First-principles data

Formula & Space group & System & measured & Functional & Remark & Result \\
\hline
In4GaAs3Sb2 & Cm & neutral As interstitial, 30-atom cell & - & DFT-PBEsol & - & computed E$_{LUMO}$ − E$_{HOMO}$ 0.000 eV \\
M-NbGdO$_{4}$ & - & (110)-oriented surface, 9.6 Å thick film & - & HSEsol & doubtful: it includes the strain energy of another functional's geometry & surface energy 1.19 J/m² \\
BiSbSe$_{3}$ & Pmn2$_{1}$ & neutral selenium vacancy defect (site 3 of 6), 40 atoms per supercell, pure elements as reference & - & MACE-MPA-0+D3(BJ) (machine-learned potential) & - & energy of formation 1.76 eV \\
Cu$_{8}$Au$_{2}$Si & - & (100)-cut slab, roughly 13 angstroms thick, using the ordered phase's crystallographic axes, outermost gold atoms replaced by lithium & - & DFT-r2SCAN & - & computed VBM–CBM gap 0.00 eV \\
LaAuAs & - & (11-20) film, about 9 Å thick (on the ordered crystal's own axes), with Ag for the outermost Au & - & DFT-PBEsol & - & E$_{vac}$ − E$_{F}$ 3.84 eV \\
hexagonal SnTi$_{3}$ & - & lead-on-tin substitution, substituted fraction x = 1/6 & - & DFT-HSE06 & doubtful: it includes the strain energy of another functional's geometry & energy of substitution 0.90 eV \\
ordered AgIn$_{0.5}$Al$_{0.5}$Te$_{2}$ & I$\bar{4}$ & gold-on-silver substitution (site 1 of 2), substituted fraction x = 1/10 & - & DFT-r2SCAN & - & lattice parameter along the a axis 6.439 Å; lattice parameter c 12.47 Å; ⟨d⟩ from the doped site to its 4 NNs 2.751 Å; volumetric strain based on volume per atom -0.201 % \\
BaBi2O6 & P-31m & (10-11) surface, 14.8 Å film & bulk BaBi2O6 (PbSb2O6 type, P-31m): band gap = 1.93 eV & DFT-r2SCAN & - & computed minimum vertical band gap 1.599 eV \\
Ir$_{2}$SrSi$_{2}$ & I4/mmm & neutral silicon antisite on the iridium site, 45 atoms per supercell, pure elements as reference & - & DFT-PBEsol & - & energy of formation 2.41 eV \\
MnSnAgTe$_{3}$ & P2$_{1}$/m & (010)-oriented surface, 8.1 Å thick film & - & DFT-HSE06 & doubtful: it includes the strain energy of another functional's geometry & surface energy 0.23 J/m² \\
ordered RhZn$_{2}$Ge$_{0.5}$Si$_{0.5}$ & P$\bar{6}$m2 & gold-on-rhodium substitution (next to 3 Ge and 8 Zn), substituted fraction x = 1/8 & - & r²SCAN+SOC & - & energy of substitution 1.53 eV \\
SnZnPSb & Cc & (010)-oriented surface, 12.7 Å thick film & - & DFT-PBEsol & - & valence band maximum below the vacuum level 4.74 eV \\
Ru$_{3}$Ge$_{7}$ & Im$\bar{3}$m & neutral ruthenium vacancy defect, Ge-rich case, periodic cell with 40 atoms & - & PET-MAD-S 1.6 (machine-learned potential) & - & energy of formation 1.70 eV \\
LiO2 & Pa-3 & (001) surface, 9.6 Å film & - & rev-vdW-DF2 & doubtful: it includes the strain energy of another functional's geometry & surface energy 0.08 J/m² \\
Zr5Al & P-62m & - & - & PET-OMAD-S (machine-learned potential) & - & cell volume per atom 21.2 Å³ per atom \\
SnMgGeO$_{3}$ & Cm & - & - & DFT-PBEsol & - & strong-absorption onset (α = 10 μm⁻¹) 2.451 eV; spectral reflectance at 589 nm 24.27 %; RI at 589 nm 2.939; 589 nm extinction coefficient 0.081; RI at 193 nm 1.758; 193 nm extinction coefficient 1.333 \\
ordered In$_{0.5}$Al$_{0.5}$Sb & R3m & (11$\bar{2}$0)-oriented surface, 11.2 Å thick film & - & DFT-PBEsol & - & E$_{vac}$ − E$_{CBM}$ 4.21 eV \\
GaZn$_{7}$La$_{2}$ & P$\bar{4}$m2 & - & - & DFT-PBEsol & - & DOS within ~0.4 eV of E$_{F}$ 0.586 states/eV per atom \\
Zn$_{3}$Pd$_{8}$P$_{2}$ & Cmmm & (010)-oriented surface, 12.7 Å thick film & - & PET-OMAD-S (machine-learned potential) & - & surface energy 1.58 J/m² \\
AlNi$_{4}$Nb & F$\bar{4}$3m & - & - & BEEF-vdW & - & DOS within ~0.4 eV of E$_{F}$ 0.946 states/eV per atom \\
VLi$_{2}$F$_{6}$ & P4$_{2}$/mnm & lead-on-lithium substitution, substituted fraction x = 1/8 & - & r²SCAN+rVV10 & - & total magnetic moment per cell 5 μ_B; maximum spin magnetic moment on a single atom 1.145 μ_B \\
Ga$_{2}$MgSe$_{2}$Te$_{2}$ & P1 & - & - & DFT-r2SCAN & - & lattice parameter along the a axis 5.957 Å; lattice constant b 6.029 Å; lattice parameter c 6.982 Å; calculated density 4.707 g/cm³; mean nearest-neighbour distance 2.511 Å; average distance between Se and its 3 nearest neighbours 2.489 Å \\
Al$_{3}$Ra$_{2}$BaSi$_{3}$H$_{3}$ & R3 & - & - & HLE17 & - & strong-absorption onset (α = 10 μm⁻¹) 1.849 eV; spectral reflectance at 589 nm 39.52 %; RI at 589 nm 4.138; 589 nm extinction coefficient 0.984; RI at 193 nm 0.918; 193 nm extinction coefficient 1.665 \\
Sc12TiIn3 & P4/mmm & neutral Ti-on-Sc antisite (site 3 of 5), 32-atom cell, from the pure elements & - & DFT-HSE06 & doubtful: it includes the strain energy of another functional's geometry & energy of formation 0.68 eV \\
BaZnO2 & Cmcm & - & - & SevenNet-0 (machine-learned potential) & - & ΔH$_{f}$ -2.04 eV per atom \\
zinc-blende GaSb & F$\bar{4}$3m & - & a = 6.095 Å (sphalerite, 298 K) & DFT-r2SCAN & - & lattice parameter along the a axis 6.136 Å \\
full-Heusler Fe$_{2}$MnSi & - & molybdenum-on-manganese substitution, substituted fraction x = 1/8 & - & DFT-PBEsol & - & DOS within ~0.4 eV of E$_{F}$ 0.793 states/eV per atom; spin polarisation of the electronic states near the Fermi level 80.39 %; total magnetic moment per cell 22.96 μ_B; maximum spin magnetic moment on a single atom 2.462 μ_B \\
eta-Sn$_{4}$Au & Ccce & (010)-oriented surface, 5.9 Å thick film & - & DFT-r2SCAN & doubtful & DOS within ~0.2 eV of E$_{F}$ 0.460 states/eV per atom \\
Hf$_{2}$Sb & I4/mmm & (001)-oriented surface, 4.7 Å thick film & - & DFT-PBEsol & - & surface energy 2.39 J/m² \\
Zr2Pd9Cu & P4/mmm & Y substituting for Zr, 1 in 4 & - & r²SCAN+D3(BJ)-ATM & - & DOS within ~0.4 eV of E$_{F}$ 0.647 states/eV per atom \\
Mo$_{2}$Na$_{8}$N$_{4}$S$_{3}$O & P1 & - & - & DFT-PBEsol & doubtful & CBM effective mass 2.85 m_0 \\
CrTa$_{3}$ & P4/mmm & neutral interstitial boron atom, Cr-rich case, periodic cell with 32 atoms & - & DFT-r2SCAN & - & energy of formation -0.31 eV \\